Calculations on an O atom (neighbours Ga at 1.82 Å (which has 4 O), In at 2.15 Å (6 O), In at 2.18 Å (5 O)) in low-density a-InGaZnO4 model with ρ = 5.24 g·cm⁻³ (defect-free, quenched sample 4) with HSE06 ΔSCF on r²SCAN geometries (remark: not checked against measurements; a learned potential made the glass) yield a core-electron binding energy shift ΔCEBE of O 1s from the O mean in the defect-free film of -0.52 eV. With PBEsol ΔSCF on r²SCAN+rVV10 geometries, we obtain for an O atom (in C2H8AlHfO3; bonded to Al and Hf; accepting an H bond from O) of the adsorbed product of the step Hf-O-H* + AlMe3 → Hf-O-AlMe2* + CH4 (earlier: HfCl4 binds at O-H and loses Cl as HCl, then H2O replaces the grafted group's Cl with OH, releasing HCl (three times)) on α-cristobalite SiO2(101) with 4.9 single silanols per nm² (coverage 0.61 per nm²) (remark: not checked against measurements; the product may have lower forms) a XPS chemical shift of O 1s vs. O bonded to 2 H in H2O(g) of -3.75 eV.